With r2SCAN, we obtain for a Zn atom (bonded to 4 O at 1.90 to 2.09 Å) in non-crystalline Ga-Zn oxide of metal composition Ga:Zn = 1:2 (non-defective cell, melt-quench realization 2) (remark: such values missed their lab check; a learned potential made the glass) a quadrupole coupling C_Q of ⁶⁷Zn of 22.4 MHz and a field-gradient asymmetry η of 0.67. Calculations on a Zn atom (bonded to 4 O at 1.92 to 2.11 Å) in amorphous InGaZnO_x (In/Ga/Zn molar ratio 1/3/6) (non-defective cell, melt-quench realization 1) with r2SCAN (remark: such values missed their lab check; a learned potential made the glass) yield a quadrupole coupling C_Q of ⁶⁷Zn of 22.3 MHz and a field-gradient asymmetry η of 0.81. With LAK on r²SCAN geometries, we obtain for a Zn atom (neighbours O at 1.96, 1.98, 2.02 and 2.03 Å; nearest metal Zn at 2.67 Å; 3.21 Å from the defect) at interstitial H (charge +1; as a hydroxyl; nearest metals Zn at 2.5 Å, Zn at 2.5 Å, Zn at 2.6 Å, Zn at 2.6 Å and Zn at 2.6 Å) in amorphous In-Zn oxide (In:Zn = 1:3) (remark: such values missed their lab check; a learned potential made the glass; includes a lasting rearrangement of the glass) a quadrupole coupling C_Q of ⁶⁷Zn of -10.3 MHz and a field-gradient asymmetry η of 0.68. With r²SCAN with semicore states, we obtain for a Zn atom (bonded to 5 O at 1.92 to 2.41 Å) in amorphous InGaZnO4 with a low mass density of 5.53 g cm⁻³ (non-defective cell, melt-quench realization 2) (remark: such values missed their lab check; a learned potential made the glass) a quadrupole coupling C_Q of ⁶⁷Zn of -18.5 MHz. With HSE06 on r²SCAN geometries, we obtain for a Zn atom (bonded to 4 O at 1.93 to 2.00 Å) in amorphous InGaZnO_x (In/Ga/Zn molar ratio 2/1/2) (non-defective cell, melt-quench realization 2) (remark: such values missed their lab check; a learned potential made the glass) a quadrupole coupling C_Q of ⁶⁷Zn of -8.5 MHz. With LAK on r²SCAN geometries, we obtain for a Zn atom (neighbours O at 1.91, 1.97, 2.00 and 2.13 Å; nearest metal Ga at 2.74 Å; 2.55 Å from the defect) at interstitial H (charge +1; as a hydroxyl; nearest metals Zn at 2.4 Å, Zn at 2.5 Å, Zn at 2.5 Å, Zn at 2.6 Å and Zn at 2.6 Å) in non-crystalline Ga-Zn oxide of metal composition Ga:Zn = 1:5 (remark: such values missed their lab check; a learned potential made the glass; the sign means little, as η is near 1) a quadrupole coupling C_Q of ⁶⁷Zn of -22.5 MHz and a field-gradient asymmetry η of 0.91. Calculations on a Zn atom (bonded to 5 O; to 4 O without the defect; 3.08 Å from the defect) at interstitial H (charge -1; as a hydroxyl; nearest metals In at 2.6 Å, In at 2.7 Å, In at 2.8 Å, In at 2.8 Å and Zn at 3.1 Å) in amorphous InGaZnO_x (In/Ga/Zn molar ratio 4/2/3) with r2SCAN (remark: such values missed their lab check; a learned potential made the glass; it may ionize in a larger cell; metals trap two of the electrons, and in HSE06 such forms are almost never as stable as charge +1; includes a lasting rearrangement of the glass; the sign means little, as η is near 1) yield a quadrupole coupling C_Q of ⁶⁷Zn of -14.2 MHz and a field-gradient asymmetry η of 0.96. Calculations on a Zn atom (bonded to 4 O at 1.94 to 2.02 Å) (the lower in coupling of 2 such) in amorphous InGaZnO_x (In/Ga/Zn molar ratio 1/1/2) (non-defective cell, melt-quench realization 1) with LAK on r²SCAN geometries (remark: such values missed their lab check; a learned potential made the glass) yield a quadrupole coupling C_Q of ⁶⁷Zn of -11.0 MHz. Calculations on a Zn atom (bonded to 4 O; 2.74 Å from the defect) at an O vacancy (charge 0; the missing O was bonded to 2 In and 2 Zn; nearest metals Zn at 1.7 Å, Zn at 1.8 Å, In at 2.4 Å, In at 2.7 Å and Zn at 2.7 Å) in amorphous InGaZnO_x (In/Ga/Zn molar ratio 5/1/3) with LAK on r²SCAN geometries (remark: such values missed their lab check; a learned potential made the glass) yield a quadrupole coupling C_Q of ⁶⁷Zn of 25.1 MHz. With r2SCAN, we obtain for a Zn atom (bonded to 3 O; to 4 O without the defect; 2.40 Å from the defect) at interstitial H (charge -1; as a hydroxyl; nearest metals Zn at 2.4 Å, Zn at 2.5 Å, Zn at 2.5 Å, Zn at 2.6 Å and Zn at 2.7 Å) in non-crystalline In-Zn oxide of metal composition In:Zn = 1:5 (remark: such values missed their lab check; a learned potential made the glass; metals trap two of the electrons, and in HSE06 such forms are almost never as stable as charge +1; includes a lasting rearrangement of the glass) a quadrupole coupling C_Q of ⁶⁷Zn of 9.4 MHz and a field-gradient asymmetry η of 0.08. With r2SCAN, we obtain for a Zn atom (bonded to 4 O; 3.53 Å from the defect) at interstitial H (charge -1; as H on metal; nearest metals In at 1.8 Å, Ga at 1.9 Å, In at 2.8 Å, In at 3.0 Å and In at 3.2 Å) in amorphous In-Ga-Zn oxide (In:Ga:Zn = 3:1:1) (remark: such values missed their lab check; a learned potential made the glass; usually not the lowest form at this charge) a quadrupole coupling C_Q of ⁶⁷Zn of 36.6 MHz and a field-gradient asymmetry η of 0.46.